DFT results

orthorhombic Hf₂Au₈Zn(0 0 1) (#71), t_film = 19.0 Å | r2SCAN meta-GGA | mean distance to the nearest neighbour: 2.705 Å | distance between the film's outermost nuclei: 17.26 Å | shortest distance between two atoms: 2.532 Å
rhombohedral Na₅HCl₄(112̄0) (#166), t_film = 3.9 Å | HSE06 hybrid DFT | surface energy: 0.27 J/m2
monoclinic Sb₂Te₅ (#12), two-dimensional crystal, N = 2 layers | rVV10 | mean distance to the nearest neighbour: 2.952 Å | height between the outermost atoms: 11.42 Å | mean spacing of the layers: 7.016 Å
tetragonal ordered Cd₀.₅Zn₀.₅S (#115), neutral vacant Cd site (VCd), supercell size: 32 atoms | r2SCAN+D4 (remark: doubtful) | net spin moment of the cell: 0.000 μB | largest spin moment on one atom: 0.000 μB
Ni3Si (Pm-3m), (311) surface, 5.2 Å film | DFT-LDA | work function: 4.81 eV
monoclinic Na₂CrF₄(0 1 0) (#14), t_film = 14.0 Å | PBEsol+DMFT | largest lasting moment of a d shell in the paramagnet: 3.923 μB | largest instantaneous moment of a d shell: 3.951 μB
BiInO3 (R3c), (11-20) surface, 11.7 Å film | HISS+SOC (remark: doubtful: it includes the strain energy of another functional's geometry) | surface energy: 1.02 J/m2
tetragonal AgCu₂PS₄ (#121), Cd substitutional on Cu (CdCu), 1-in-8 replacement | vdW-DF-cx (remark: doubtful: it includes the strain energy of another functional's geometry) | substitution energy: 0.82 eV
tetragonal ThAsS(1 0 1) (#129), t_film = 14.3 Å | r2SCAN+D4 | work function: 3.89 eV
orthorhombic BaNiSi (#64) | MACE-MPA-0 (machine-learned potential) | lowest optical phonon at the zone centre (negative if imaginary): 43.67 cm⁻¹
rhombohedral LaFe₂Si(112̄0) (#166), t_film = 6.1 Å | HSE06 hybrid DFT | net magnetic moment: 1.32 μB/atom
monoclinic Au₅Cu₂(0 0 1) (#15), t_film = 7.3 Å | HSE06 hybrid DFT | calculated band gap: 0.00 eV
cubic ScPdCu₄ (#216) | PET-OMat-S (machine-learned potential) | formation energy: -0.34 eV/atom
orthorhombic La₃PAs₂(0 1 0) (#71), t_film = 12.1 Å | GGA-PBEsol | density of states within about 0.2 eV of the Fermi level: 0.053 states/eV per atom
orthorhombic AgCuS(1 0 0) (#62), t_film = 7.9 Å | GGA-PBEsol | ionization energy: 3.67 eV
cubic Tl₂MnCl₆ (#225) | HSE06 hybrid DFT | calculated band gap: 1.48 eV
ScHfIr2 (P4/mmm), (110) surface, 11.0 Å film | optB88-vdW | density of states within about 0.2 eV of the Fermi level: 0.691 states/eV per atom
La2RhAs2 (P63/mmc), (11-20) surface, 4.2 Å film | HSE06 hybrid DFT | calculated band gap: 0.00 eV
L12-ordered AgCu₃ | r2SCAN+rVV10 (remark: doubtful) | mean Fermi velocity: 8.985 10⁵ m/s
tetragonal Na₂SrCoO₄(1 0 0) (#82), t_film = 14.2 Å | GGA-PBEsol | work function: 4.81 eV
monoclinic CoRh₃Pt₂Al₈ (#8) | DFT-LDA (remark: doubtful: it includes the strain energy of another functional's geometry) | energy of mixing from Co2PtAl4 and Rh2PtAl4 in the R-3m structure: 4.303 meV/atom
monoclinic ordered ZnSe₀.₁₂₅Te₀.₈₇₅ (#8), neutral vacant Te site (VTe) (site 2 of 5), 32-site supercell, all Δμ = 0 relative to the elemental phases | WC (remark: doubtful: it includes the strain energy of another functional's geometry) | formation energy: 3.12 eV
monoclinic ordered Ag₂SiTe₂.₅Se₀.₅ (#8) | r2SCAN meta-GGA | volume: 29.4 Å³/atom
cubic Sr₃Pt₄Zn₄ (#217) | AM05 (remark: doubtful: it includes the strain energy of another functional's geometry) | formation energy: -0.54 eV/atom